Computed values

Al2O3 (space group R3m) (-1% biaxial strain in the (0001) plane) was studied in DFT-PBE, where its hole mass (harmonic mean over directions) equals 0.782 m_e, its energy relative to the unstrained cell equals 3.290 meV/atom and its mean in-plane stress, positive in tension equals -5.659 GPa.
Within LDA+U, B₄Co₃LaO₁₂ (space group No. 155) (remark: doubtful) is found to have a hole mass (harmonic mean over directions) of 3.492 m_e.
Ti3SiO8 (space group P2/m) (-2.4% biaxial strain in the (001) plane) was studied in DFT-PBE, where its hole mass (harmonic mean over directions) equals 3.634 m_e.
MgO₃Pb₂ (space group No. 99) was studied in rev-vdW-DF2, where its hole mass (harmonic mean over directions) equals 1.820 m_e.
Within DFT-PBEsol, AlCu₂O₄Sc (space group No. 187) (-1.5% biaxial strain in the (11-20) plane) (remark: doubtful) is found to have a hole mass (harmonic mean over directions) of 1.396 m_e.
Within DFT (LDA), Ga2TaNbO8 (space group I-4m2) is found to have a hole mass (harmonic mean over directions) of 0.937 m_e.
Within rev-vdW-DF2, BInN₂ (space group No. 51) (remark: doubtful) is found to have a hole mass (harmonic mean over directions) of 0.732 m_e.
Al₃Ga₃In₂N₈ (space group No. 8) was studied in DFT-PBE, where its hole mass (harmonic mean over directions) equals 0.528 m_e.
Within DFT-PBEsol, Mg₃O₈Sn₂Zn (space group No. 166) (+0.8% uniaxial strain along [0001]) (remark: doubtful) is found to have a hole mass (harmonic mean over directions) of 1.868 m_e.
Within DFT-r2SCAN, a two-dimensional crystal of MoO₆W (+2% biaxial strain in its plane) is found to have a hole mass (harmonic mean over directions) of 1.209 m_e, an energy relative to the unstrained cell of 8.090 meV/atom and a mean in-plane stress, positive in tension of 3.714 N/m.
Within TPSS, Mg₄N₄Zr (space group No. 215) (+1.5% biaxial strain in the (001) plane, other dimensions held) is found to have a hole mass (harmonic mean over directions) of 1.226 m_e.
Ta2O5 (space group Cmmm) (+3% shear strain between [010] and [100]) was studied in DFT (LDA), where its hole mass (harmonic mean over directions) equals 1.966 m_e, its energy relative to the unstrained cell equals 0.455 meV/atom and its shear stress equals 0.388 GPa.
Within WC, O₆PbSrTi₂ (space group No. 123) (at 20 GPa) is found to have a hole mass (harmonic mean over directions) of 0.456 m_e.
Within PW91, Ag₃I₄Li (space group No. 12) is found to have a hole mass (harmonic mean over directions) of 0.538 m_e.
Within DFT (LDA), InN₃ScY (space group No. 8) (+3% shear strain between [001] and [010]) is found to have a hole mass (harmonic mean over directions) of 0.451 m_e.
Within PBE+D3(BJ)-ATM, ScInN2 (space group P4/mmm) (remark: doubtful) is found to have a hole mass (harmonic mean over directions) of 0.529 m_e.
Within DFT-PBE, AlP (aluminum monophosphide) (space group No. 166) (on the lattice of GaP) is found to have a hole mass (harmonic mean over directions) of 0.240 m_e.
Within r2SCAN+rVV10, O₆PbSn₂Sr (space group No. 121) is found to have a hole mass (harmonic mean over directions) of 1.363 m_e.
Within DFT-r2SCAN, NaI (sodium iodide) (space group No. 225) is found to have a hole mass (harmonic mean over directions) of 0.829 m_e.
Within GFN1-xTB (tight binding), HfS₈Zr₃ (space group No. 121) (at 1.5 GPa) is found to have a hole mass (harmonic mean over directions) of 0.945 m_e.
Mo₂Se₇TeW₂ (space group No. 6) (-1.5% biaxial strain in the (100) plane) was studied in GFN1-xTB (tight binding) (remark: doubtful: it relaxed to a cell whose proportions differ from the given one's by over 8%), where its hole mass (harmonic mean over directions) equals 1.003 m_e, its energy relative to the unstrained cell equals 4.421 meV/atom and its mean in-plane stress, positive in tension equals -2.566 GPa.
O₆Si₂Ti (space group No. 5) was studied in DFT-PBE, where its hole mass (harmonic mean over directions) equals 2.671 m_e.
Li₂HfF₆ (lithium hexafluorohafnate) (space group No. 162) was studied in DFT-PBEsol (remark: doubtful), where its hole mass (harmonic mean over directions) equals 2.100 m_e.
Within optB88-vdW, MoSSe (space group P-6m2) (-0.5% uniaxial strain along [11-20]) is found to have a hole mass (harmonic mean over directions) of 0.788 m_e.
Within GLLB-SC, a two-dimensional crystal of GeS (germanium(II) sulfide) (-1.2% biaxial strain in its plane) is found to have a hole mass (harmonic mean over directions) of 0.712 m_e.
Within DFT-PBEsol, GaN₂Sc (space group No. 166) (+0.75% uniaxial strain along [0001]) is found to have a hole mass (harmonic mean over directions) of 0.622 m_e.
Within mBJ, As₃Ga₃In₄Sb₄ (space group No. 8) is found to have a hole mass (harmonic mean over directions) of 0.090 m_e.
BiN₂PSr₆ (space group No. 225) was studied in DFT-PBE, where its hole mass (harmonic mean over directions) equals 0.176 m_e, its shear modulus (Hill average) equals 38.31 GPa, its Young's modulus (Hill average) equals 90.03 GPa, its elastic constant C11 equals 103.0 GPa and its elastic constant C12 equals 17.71 GPa.
Within LDA (VWN), LaCuOSe (lanthanum copper oxyselenide) (space group No. 129) (-0.5% biaxial strain in the (110) plane) is found to have a hole mass (harmonic mean over directions) of 0.525 m_e. In experiments on LaCuOSe (P4/nmm), the hole mass is 1.6 m_e (1.7e+21 carriers per cm³, 298 K, Mg-doped, degenerate p-type, epitaxial film, free-carrier absorption).
Within PBE+D3(BJ), MoS₂Se₂W (space group No. 156) (+0.5% biaxial strain in the (0001) plane) is found to have a hole mass (harmonic mean over directions) of 0.736 m_e.
Ga3AlO6 (space group Cm) (+3% biaxial strain in the (001) plane) was studied in DFT-PBE (remark: doubtful), where its hole mass (harmonic mean over directions) equals 0.913 m_e.
Within GFN1-xTB (tight binding), N₈Si₅Zr (space group No. 82) (+1.5% biaxial strain in the (001) plane, other dimensions held) (remark: doubtful) is found to have a hole mass (harmonic mean over directions) of 3.206 m_e.